We ran hybrid DFT (HSE06) on monoclinic PdAuF<sub>5</sub> (space group C2/c) and found that its calculated smallest direct gap is 1.72 eV.
We ran r2SCAN+rVV10 on C10H8CdCl2N2 (space group Pban) and found that its compression modulus is 24 GPa.
We ran DFT (r2SCAN) on monoclinic La<sub>6</sub>Cu<sub>2</sub>C (space group P2<sub>1</sub>/c) and found that its heat of formation is -0.12 eV/atom.
We ran r2SCAN+U on tetragonal Fr<sub>4</sub>PuO<sub>5</sub> (space group I4) and found that its V<sub>zz</sub>(Fr) is -28.0 ×10²¹ V/m² and its asymmetry parameter of the electric field gradient at Fr is 0.78.
We ran DFT (r2SCAN) on hexagonal HfTiInC (space group P-6m2) and found that its plasma energy is 3.83 eV, its v<sub>F</sub>,rms is 5.99 ×10⁵ m/s, its product of resistivity and mean free path is 20.6 ×10⁻¹⁶ Ω m², its min. plasma freq. is 1.78 eV, its ω<sub>p</sub>,max is 4.52 eV and its figure of merit ρλ along the optimal transport axis is 15.0 ×10⁻¹⁶ Ω m².
We ran DFT (r2SCAN) on orthorhombic YAuZn<sub>4</sub> (space group Cmcm) and found that its D(E<sub>F</sub>) is 0.49 per eV per atom.
We ran DFT (r2SCAN) on monoclinic Cs<sub>3</sub>Ba(AsO<sub>4</sub>)<sub>2</sub> (space group C2/m) and found that its electron band mass is 4.40 mₑ.
When trigonal Ir<sub>2</sub>In<sub>3</sub> (space group P-3m1) is calculated with DFT (r2SCAN), the second-order elastic constant C<sub>11</sub> is 218 GPa, the second-order elastic constant C<sub>12</sub> is 119 GPa, the second-order elastic constant C<sub>13</sub> is 101 GPa, the second-order elastic constant C<sub>33</sub> is 273 GPa, the second-order elastic constant C<sub>44</sub> is 49.3 GPa and the second-order elastic constant C<sub>14</sub> is -5.6 GPa.
We ran DFT (r2SCAN) on BaVS3 (space group Pnma) and found that its electron DOS effective mass is 2.5 mₑ, its effective DOS N<sub>c</sub> (T = 300 K) is 9.7e+19 cm^-3, its gap to the next-higher conduction band in the same spin channel is 0.00 eV, its energy offset to the CBM of the other spin channel is 0.34 eV, its hole mass is 4.4 mₑ and its density of states effective mass of holes is 7.5 mₑ.
We ran r2SCAN + SOC on CuGaCOCl4 (space group P-1) and found that its r2SCAN-calculated gap including spin-orbit effects is 3.75 eV.
When monoclinic Li<sub>3</sub>Mg<sub>2</sub>PuO<sub>6</sub> (space group C2/m) is calculated with r2SCAN+U, the ⟨q<sub>Bader</sub>⟩(Li) is 0.90 e, the ⟨q<sub>Bader</sub>⟩(Mg) is 1.74 e, the ⟨q<sub>Bader</sub>⟩(Pu) is 2.49 e and the ⟨q<sub>Bader</sub>⟩(O) is -1.45 e.
We ran hybrid DFT (HSE06) on monoclinic GdPuBr<sub>6</sub> (space group C2) and found that its calculated smallest direct gap is 3.48 eV.
We ran r2SCAN+U on monoclinic KCu(HSeO<sub>3</sub>)<sub>2</sub>Cl (space group P2/c) and found that its n(K 3p) per atom summed over filled states is 6.0, its occupied K 3p band center relative to the valence band maximum is -11.29 eV, its n(Cu 3d) per atom summed over filled states is 9.2, its occupied Cu 3d band center relative to the valence band maximum is -3.37 eV, its n(H 1s) per atom summed over filled states is 0.3 and its occupied H 1s band center relative to the valence band maximum is -6.97 eV.
We ran DFT (r2SCAN) on SrAgZn2In (space group Imm2) and found that its V<sub>zz</sub>(In) is -6.08 ×10²¹ V/m², its asymmetry parameter of the electric field gradient at In is 0.47, its unsigned quadrupole coupling constant (QCC) of In is 113 MHz and its highest In NQR frequency is 18.6 MHz.
When CsTe2O6 (space group R-3m) is calculated with DFT (r2SCAN), the ΔE(VB1–VB2) is 1.72 eV.
We ran r2SCAN+rVV10 on orthorhombic NaAlI<sub>4</sub> (sodium tetraiodoaluminate) (space group Pnma) and found that its n(Al 3p) per atom summed over filled states is 1.8, its n(I 5p) per atom summed over filled states is 5.3 and its occupied I 5p band center relative to the valence band maximum is -1.36 eV.